Calculated properties

Ir<sub>2</sub>ZnGa<sub>2</sub> [P4/mbm, tetragonal]
functional: DFT (r2SCAN)
free-carrier plasma frequency: 5.35 eV
root mean square (RMS) electron velocity on the Fermi surface: 7.87 ×10⁵ m/s
ρλ: 14.0 ×10⁻¹⁶ Ω m²
minimum unscreened plasma frequency: 4.73 eV
highest plasma frequency ω<sub>p</sub> in any direction: 5.63 eV
ρλ product along the best axis: 13.3 ×10⁻¹⁶ Ω m²

CoNiPd [C2/m, monoclinic]
functional: DFT (r2SCAN)
free-carrier plasma frequency: 5.94 eV
root mean square (RMS) electron velocity on the Fermi surface: 4.58 ×10⁵ m/s
ρλ: 8.39 ×10⁻¹⁶ Ω m²
minimum unscreened plasma frequency: 5.24 eV
highest plasma frequency ω<sub>p</sub> in any direction: 6.70 eV
ρλ product along the best axis: 5.88 ×10⁻¹⁶ Ω m²

Sr<sub>2</sub>Pd<sub>6</sub>As<sub>5</sub> [I4/mmm, tetragonal]
functional: DFT (r2SCAN)
free-carrier plasma frequency: 4.27 eV
root mean square (RMS) electron velocity on the Fermi surface: 5.27 ×10⁵ m/s
ρλ: 14.9 ×10⁻¹⁶ Ω m²
minimum unscreened plasma frequency: 3.62 eV
highest plasma frequency ω<sub>p</sub> in any direction: 4.56 eV
ρλ product along the best axis: 13.4 ×10⁻¹⁶ Ω m²

NpCo<sub>2</sub>Ge<sub>2</sub> [I4/mmm, tetragonal]
functional: DFT (r2SCAN)
free-carrier plasma frequency: 3.06 eV
root mean square (RMS) electron velocity on the Fermi surface: 3.40 ×10⁵ m/s
ρλ: 18.6 ×10⁻¹⁶ Ω m²
minimum unscreened plasma frequency: 2.85 eV
highest plasma frequency ω<sub>p</sub> in any direction: 3.44 eV
ρλ product along the best axis: 15.2 ×10⁻¹⁶ Ω m²

ScHfP<sub>2</sub> [I4<sub>1</sub>/amd, tetragonal]
functional: DFT (r2SCAN)
free-carrier plasma frequency: 5.16 eV
root mean square (RMS) electron velocity on the Fermi surface: 7.24 ×10⁵ m/s
ρλ: 14.4 ×10⁻¹⁶ Ω m²
minimum unscreened plasma frequency: 4.48 eV
highest plasma frequency ω<sub>p</sub> in any direction: 5.46 eV
ρλ product along the best axis: 13.4 ×10⁻¹⁶ Ω m²

Nb<sub>2</sub>Ru<sub>5</sub>SnB<sub>2</sub> [P4/mbm, tetragonal]
functional: DFT (r2SCAN)
free-carrier plasma frequency: 3.10 eV
root mean square (RMS) electron velocity on the Fermi surface: 3.98 ×10⁵ m/s
ρλ: 21.6 ×10⁻¹⁶ Ω m²
minimum unscreened plasma frequency: 1.37 eV
highest plasma frequency ω<sub>p</sub> in any direction: 5.00 eV
ρλ product along the best axis: 8.78 ×10⁻¹⁶ Ω m²

Pd<sub>4</sub>CuAl [C2/m, monoclinic]
functional: DFT (r2SCAN)
free-carrier plasma frequency: 6.08 eV
root mean square (RMS) electron velocity on the Fermi surface: 7.92 ×10⁵ m/s
ρλ: 10.7 ×10⁻¹⁶ Ω m²
minimum unscreened plasma frequency: 5.60 eV
highest plasma frequency ω<sub>p</sub> in any direction: 6.61 eV
ρλ product along the best axis: 8.99 ×10⁻¹⁶ Ω m²

V<sub>3</sub>FeRu<sub>2</sub> [P4/mmm, tetragonal]
functional: DFT (r2SCAN)
free-carrier plasma frequency: 4.10 eV
root mean square (RMS) electron velocity on the Fermi surface: 2.87 ×10⁵ m/s
ρλ: 9.50 ×10⁻¹⁶ Ω m²
minimum unscreened plasma frequency: 3.44 eV
highest plasma frequency ω<sub>p</sub> in any direction: 4.40 eV
ρλ product along the best axis: 8.09 ×10⁻¹⁶ Ω m²

Zr2Rh5Sn [Pbam]
functional: DFT (r2SCAN)
free-carrier plasma frequency: 2.87 eV
root mean square (RMS) electron velocity on the Fermi surface: 3.39 ×10⁵ m/s
ρλ: 21.3 ×10⁻¹⁶ Ω m²
minimum unscreened plasma frequency: 2.22 eV
highest plasma frequency ω<sub>p</sub> in any direction: 3.22 eV
ρλ product along the best axis: 16.7 ×10⁻¹⁶ Ω m²

Mg<sub>2</sub>Ti<sub>3</sub>VS<sub>8</sub> [Cm, monoclinic]
functional: DFT (r2SCAN)
free-carrier plasma frequency: 0.95 eV
root mean square (RMS) electron velocity on the Fermi surface: 1.93 ×10⁵ m/s
ρλ: 110 ×10⁻¹⁶ Ω m²
minimum unscreened plasma frequency: 0.46 eV
highest plasma frequency ω<sub>p</sub> in any direction: 1.19 eV
ρλ product along the best axis: 73.1 ×10⁻¹⁶ Ω m²

SrPd<sub>2</sub>Sn<sub>2</sub> [P2<sub>1</sub>/m, monoclinic]
functional: DFT (r2SCAN)
free-carrier plasma frequency: 4.87 eV
root mean square (RMS) electron velocity on the Fermi surface: 6.77 ×10⁵ m/s
ρλ: 14.4 ×10⁻¹⁶ Ω m²
minimum unscreened plasma frequency: 3.45 eV
highest plasma frequency ω<sub>p</sub> in any direction: 5.49 eV
ρλ product along the best axis: 11.1 ×10⁻¹⁶ Ω m²

HfCo<sub>4</sub>Au [F-43m, cubic]
functional: DFT (r2SCAN)
free-carrier plasma frequency: 3.88 eV
root mean square (RMS) electron velocity on the Fermi surface: 2.72 ×10⁵ m/s
ρλ: 10.7 ×10⁻¹⁶ Ω m²
spin polarization of the current: 42 %

Hf<sub>2</sub>Pd<sub>9</sub>Al [P4/mmm, tetragonal]
functional: DFT (r2SCAN)
free-carrier plasma frequency: 3.07 eV
root mean square (RMS) electron velocity on the Fermi surface: 5.15 ×10⁵ m/s
ρλ: 30.0 ×10⁻¹⁶ Ω m²
minimum unscreened plasma frequency: 2.85 eV
highest plasma frequency ω<sub>p</sub> in any direction: 3.17 eV
ρλ product along the best axis: 27.7 ×10⁻¹⁶ Ω m²

ZnIn2Ga2 [P4/mbm]
functional: DFT (r2SCAN)
free-carrier plasma frequency: 7.99 eV
root mean square (RMS) electron velocity on the Fermi surface: 12.1 ×10⁵ m/s
ρλ: 9.76 ×10⁻¹⁶ Ω m²
minimum unscreened plasma frequency: 7.77 eV
highest plasma frequency ω<sub>p</sub> in any direction: 8.42 eV
ρλ product along the best axis: 9.18 ×10⁻¹⁶ Ω m²

Ti<sub>5</sub>ZnSb<sub>3</sub> [P6<sub>3</sub>/mcm, hexagonal]
functional: DFT (r2SCAN)
free-carrier plasma frequency: 2.25 eV
root mean square (RMS) electron velocity on the Fermi surface: 2.79 ×10⁵ m/s
ρλ: 28.8 ×10⁻¹⁶ Ω m²
minimum unscreened plasma frequency: 2.22 eV
highest plasma frequency ω<sub>p</sub> in any direction: 2.26 eV
ρλ product along the best axis: 28.4 ×10⁻¹⁶ Ω m²

Cs<sub>3</sub>K<sub>2</sub>UO<sub>6</sub> [C2/m, monoclinic]
functional: DFT (r2SCAN)
free-carrier plasma frequency: 0.53 eV
root mean square (RMS) electron velocity on the Fermi surface: 0.98 ×10⁵ m/s
ρλ: 188 ×10⁻¹⁶ Ω m²
minimum unscreened plasma frequency: 0.36 eV
highest plasma frequency ω<sub>p</sub> in any direction: 0.72 eV
ρλ product along the best axis: 116 ×10⁻¹⁶ Ω m²

Ti<sub>3</sub>Al<sub>4</sub>C<sub>6</sub> [R-3m, rhombohedral]
functional: DFT (r2SCAN)
free-carrier plasma frequency: 2.80 eV
root mean square (RMS) electron velocity on the Fermi surface: 4.42 ×10⁵ m/s
ρλ: 30.2 ×10⁻¹⁶ Ω m²
minimum unscreened plasma frequency: 0.67 eV
highest plasma frequency ω<sub>p</sub> in any direction: 3.40 eV
ρλ product along the best axis: 20.6 ×10⁻¹⁶ Ω m²

HfZrTiNi<sub>3</sub>PdAs<sub>4</sub> [Pm, monoclinic]
functional: DFT (r2SCAN)
free-carrier plasma frequency: 0.87 eV
root mean square (RMS) electron velocity on the Fermi surface: 1.84 ×10⁵ m/s
ρλ: 131 ×10⁻¹⁶ Ω m²
minimum unscreened plasma frequency: 0.53 eV
highest plasma frequency ω<sub>p</sub> in any direction: 1.08 eV
ρλ product along the best axis: 79.0 ×10⁻¹⁶ Ω m²

BaAg<sub>6</sub>In<sub>4</sub> [P-6, hexagonal]
functional: DFT (r2SCAN)
free-carrier plasma frequency: 5.08 eV
root mean square (RMS) electron velocity on the Fermi surface: 7.02 ×10⁵ m/s
ρλ: 14.6 ×10⁻¹⁶ Ω m²
minimum unscreened plasma frequency: 4.74 eV
highest plasma frequency ω<sub>p</sub> in any direction: 5.69 eV
ρλ product along the best axis: 12.5 ×10⁻¹⁶ Ω m²

Mg<sub>2</sub>Zn<sub>2</sub>Sn [Cmmm, orthorhombic]
functional: DFT (r2SCAN)
free-carrier plasma frequency: 8.14 eV
root mean square (RMS) electron velocity on the Fermi surface: 12.4 ×10⁵ m/s
ρλ: 9.76 ×10⁻¹⁶ Ω m²
minimum unscreened plasma frequency: 7.45 eV
highest plasma frequency ω<sub>p</sub> in any direction: 9.06 eV
ρλ product along the best axis: 8.11 ×10⁻¹⁶ Ω m²

Mg2PdIn [P63/mmc]
functional: DFT (r2SCAN)
free-carrier plasma frequency: 6.17 eV
root mean square (RMS) electron velocity on the Fermi surface: 9.15 ×10⁵ m/s
ρλ: 12.7 ×10⁻¹⁶ Ω m²
minimum unscreened plasma frequency: 4.76 eV
highest plasma frequency ω<sub>p</sub> in any direction: 6.77 eV
ρλ product along the best axis: 11.0 ×10⁻¹⁶ Ω m²

ordered Zr<sub>0.75</sub>Ti<sub>0.25</sub>As<sub>0.5</sub>P<sub>0.5</sub> [P3m1, trigonal]
functional: DFT (r2SCAN)
free-carrier plasma frequency: 2.75 eV
root mean square (RMS) electron velocity on the Fermi surface: 4.18 ×10⁵ m/s
ρλ: 29.6 ×10⁻¹⁶ Ω m²
minimum unscreened plasma frequency: 2.02 eV
highest plasma frequency ω<sub>p</sub> in any direction: 3.06 eV
ρλ product along the best axis: 24.7 ×10⁻¹⁶ Ω m²

La<sub>4</sub>IrS<sub>3</sub> [I4/mmm, tetragonal]
functional: r²SCAN+rVV10
free-carrier plasma frequency: 2.90 eV
root mean square (RMS) electron velocity on the Fermi surface: 2.91 ×10⁵ m/s
ρλ: 19.0 ×10⁻¹⁶ Ω m²
minimum unscreened plasma frequency: 2.29 eV
highest plasma frequency ω<sub>p</sub> in any direction: 3.16 eV
ρλ product along the best axis: 17.2 ×10⁻¹⁶ Ω m²

Y<sub>3</sub>IrPt<sub>2</sub>In<sub>2</sub>Sn [Amm2, orthorhombic]
functional: DFT (r2SCAN)
free-carrier plasma frequency: 3.53 eV
root mean square (RMS) electron velocity on the Fermi surface: 3.81 ×10⁵ m/s
ρλ: 17.2 ×10⁻¹⁶ Ω m²
minimum unscreened plasma frequency: 2.89 eV
highest plasma frequency ω<sub>p</sub> in any direction: 4.43 eV
ρλ product along the best axis: 11.1 ×10⁻¹⁶ Ω m²